InGaAl2N4 (010) surface in Cm, 4.9 Å slab by PBE0@PBE → computed band gap 2.83 eV
L12 FePd3 (111) surface, 6.7 Å slab by LDA (VWN) → DOS within ~0.2 eV of EF 1.027 states/eV per atom, spin polarization near the Fermi level -48.25 %, maximum local spin moment 3.308 μ_B
VSn2MoO8 in Imm2 by GGA-PBEsol → mean atomic volume 11.4 Å³/atom
InP, (110) film, about 13 Å thick, with Sb for the outermost P by HSE06@PBE → computed band gap 0.90 eV
Pd2Ni3 in Immm by MEAM (force field) → Voigt–Reuss–Hill shear modulus 62.23 GPa, Young's modulus (Voigt–Reuss–Hill average) 167.9 GPa
In in Fm-3m, (110) surface, 10.1 Å film by GGA-PBE → surface energy σ 0.36 J m-2 [measured: In (I4/mmm): mean surface energy = 0.63 J/m² (generally measured just below the melting point)]
Sn2GeSiO8 in P2/m by GGA-PBE → shear sound speed (polycrystalline) 4.244 km s⁻¹, Debye temperature ΘD from the average sound velocity 639.0 K
V3MoCo4Si4 in P-43m by GGA-PBE (remark: doubtful) → DOS within ~0.4 eV of EF 0.434 states/eV per atom